Calculated properties

Formula, System, Method, Remark, Nearest-neighbour distance from Rh [Å]
Rh atom dissolved interstitially in amorphous TiSi2O6, "charge 0, mean over cells' lowest sites", DFT (r2SCAN), this method missed its lab check; a learned potential made the glass, 2.06
Rh atom dissolved interstitially in amorphous Zn2SiO4, "charge +2, mean over cells' lowest sites", DFT (r2SCAN), this method missed its lab check; a learned potential made the glass, 2.02